Task: estimate the hybrid DFT (HSE06) result for an O vacancy holding one H in amorphous SnO2 (remark: a learned potential made the glass; not checked against measurements).
Answer: standard deviation among sites of the energy per H to fill the vacancy from gaseous H2, empty vacancy at q = 0, filled vacancy at q = +1, Fermi level at the conduction band edge 0.87 eV and standard deviation among sites of the energy per H to fill the vacancy from gaseous H2, empty vacancy at q = +2, filled vacancy at q = +1, Fermi level at the conduction band edge 0.55 eV

Q: What does hybrid DFT (HSE06) give for an O vacancy holding one H in amorphous In-Si-Zn oxide (In:Si:Zn = 3:1:2) (remark: a learned potential made the glass; not checked against measurements)?
A: The standard deviation among sites of the energy per H to fill the vacancy from gaseous H2, empty vacancy at q = 0, filled vacancy at q = +1, Fermi level at the conduction band edge is 0.59 eV and the standard deviation among sites of the energy per H to fill the vacancy from gaseous H2, empty vacancy at q = +2, filled vacancy at q = +1, Fermi level at the conduction band edge is 0.37 eV.

Task: estimate the DD-PBE0 result for an O vacancy occupied by a single H atom in amorphous In-Ga-Sn-O (In:Ga:Sn = 4:1:1) (remark: a learned potential made the glass; not checked against measurements).
Answer: standard deviation among sites of the energy per H to fill the vacancy from gaseous H2, empty vacancy at q = 0, filled vacancy at q = +1, Fermi level at the conduction band edge 0.39 eV and standard deviation among sites of the energy per H to fill the vacancy from gaseous H2, empty vacancy at q = +2, filled vacancy at q = +1, Fermi level at the conduction band edge 0.43 eV